| formula | space group | system | method | remark | result |
|---|---|---|---|---|---|
| Cd3HgS3Se | Amm2 | - | DFT-PBEsol | - | calculated bandgap 0.36 eV |
| intermetallic ScRhGa | Pnma | on the lattice of ScRhSi | DFT (r2SCAN) | - | nearest-neighbor distance averaged over all atoms 2.549 Å; Ga-site bond length averaged over the 4 nearest neighbours 2.451 Å |
| magnesium gallium aluminum oxide (Mg2GaAl3O8) | R3m | -2.4% biaxial strain in the (10-10) plane | evGW0@r2SCAN | - | calculated direct band gap 7.177 eV |
| barium tantalum sulfide (BaTa4S6) | P4/mmm | - | WC | - | N(E) within ~0.4 eV of E_F 0.316 states/eV per atom |
| CeAgAuGa2 | P4/nmm | - | PBEsol+SOC | - | magnetic moment 0.14 Bohr magnetons per atom |
| manganese iron germanide (MnFe6Ge6) | P6/mmm | -1% uniaxial strain along [11-20] | DFT-PBEsol | - | magnetic moment 0.93 Bohr magnetons per atom |
| ScSbTe | P4/nmm | - | DFT (r2SCAN) | - | bulk modulus 68 GPa |
| SnGe10C3 | Imm2 | - | DFT-PBEsol | - | ΔE_f 0.65 eV per atom |
| In2Ga2PSb3 | P-4m2 | - | hybrid DFT (HSE06) | doubtful: it includes the strain energy of another functional's geometry | ΔE_f -0.23 eV per atom |
| C14H4I6N4 | P-1 | - | DFT (LDA) | doubtful | directional harmonic mean hole mass ⟨1/m_h*⟩⁻¹ 2.390 m0 |
| cadmium lanthanum manganese oxide (CdLa2MnO6) | R-3 | - | DFT (r2SCAN) | - | largest local spin magnetic moment μ_spin 2.647 Bohr magnetons |
| CaS2C2O6F6 | R-3 | +2.4% biaxial strain in the (0001) plane | HSE06+D3(BJ) | - | calculated direct band gap 8.604 eV |